{"formula": "Sr3TeS2", "sg": "P-3m1, No. 164", "case": "start: r²SCAN", "xc": "G₀W₀@r²SCAN", "minimum over k of E_c(k) − E_v(k) in r2SCAN-based G0W0 [eV]": 3.89, "minimum direct gap minus fundamental gap from G0W0 on top of r2SCAN [eV]": 0.63}
{"formula": "LiGeIrO4", "sg": "Imma, No. 74", "case": "start: r²SCAN", "xc": "G₀W₀@r²SCAN", "minimum over k of E_c(k) − E_v(k) in r2SCAN-based G0W0 [eV]": 4.09, "minimum direct gap minus fundamental gap from G0W0 on top of r2SCAN [eV]": 0.03}
{"formula": "lithium metatitanate", "sg": "Imm2, No. 44", "xc": "G₀W₀@r²SCAN", "minimum over k of E_c(k) − E_v(k) in r2SCAN-based G0W0 [eV]": 4.93, "minimum direct gap minus fundamental gap from G0W0 on top of r2SCAN [eV]": 0.13}
{"formula": "RuSi4P4", "sg": "P1, No. 1", "case": "start: r²SCAN", "xc": "G₀W₀@r²SCAN", "minimum over k of E_c(k) − E_v(k) in r2SCAN-based G0W0 [eV]": 2.38, "minimum direct gap minus fundamental gap from G0W0 on top of r2SCAN [eV]": 0.42}
{"formula": "HfSeS", "sg": "R3m, No. 160", "case": "start: r²SCAN", "xc": "G₀W₀@r²SCAN", "minimum over k of E_c(k) − E_v(k) in r2SCAN-based G0W0 [eV]": 2.80, "minimum direct gap minus fundamental gap from G0W0 on top of r2SCAN [eV]": 0.97}
{"formula": "Al3PSe3", "sg": "Pc, No. 7", "case": "start: r²SCAN", "xc": "G₀W₀@r²SCAN", "minimum over k of E_c(k) − E_v(k) in r2SCAN-based G0W0 [eV]": 2.89, "minimum direct gap minus fundamental gap from G0W0 on top of r2SCAN [eV]": 0.00}
{"formula": "lanthanum(III) hydride", "sg": "Fm-3m, No. 225", "xc": "G₀W₀@r²SCAN", "minimum over k of E_c(k) − E_v(k) in r2SCAN-based G0W0 [eV]": 0.87, "minimum direct gap minus fundamental gap from G0W0 on top of r2SCAN [eV]": 0.17, "experimental value": "optical gap = 1.87 eV"}
{"formula": "delafossite silver aluminium oxide", "sg": "R-3m, No. 166", "case": "start: r²SCAN", "xc": "G₀W₀@r²SCAN", "minimum over k of E_c(k) − E_v(k) in r2SCAN-based G0W0 [eV]": 4.15, "minimum direct gap minus fundamental gap from G0W0 on top of r2SCAN [eV]": 1.16}
{"formula": "Rb2Ni3Se4", "sg": "Fddd, No. 70", "case": "start: r²SCAN", "xc": "G₀W₀@r²SCAN", "minimum over k of E_c(k) − E_v(k) in r2SCAN-based G0W0 [eV]": 1.38, "minimum direct gap minus fundamental gap from G0W0 on top of r2SCAN [eV]": 0.10}
{"formula": "Cs2ScBr5", "sg": "P4/mmm, No. 123", "xc": "G₀W₀@r²SCAN", "minimum over k of E_c(k) − E_v(k) in r2SCAN-based G0W0 [eV]": 5.68, "minimum direct gap minus fundamental gap from G0W0 on top of r2SCAN [eV]": 0.06}
{"formula": "Ba2SmNbO6", "sg": "Fm-3m", "xc": "G₀W₀@r²SCAN", "remark": "4f levels left out", "minimum over k of E_c(k) − E_v(k) in r2SCAN-based G0W0 [eV]": 4.92, "minimum direct gap minus fundamental gap from G0W0 on top of r2SCAN [eV]": 0.00}
{"formula": "CsYS2", "sg": "R-3m, No. 166", "xc": "G₀W₀@r²SCAN", "minimum over k of E_c(k) − E_v(k) in r2SCAN-based G0W0 [eV]": 4.44, "minimum direct gap minus fundamental gap from G0W0 on top of r2SCAN [eV]": 0.60}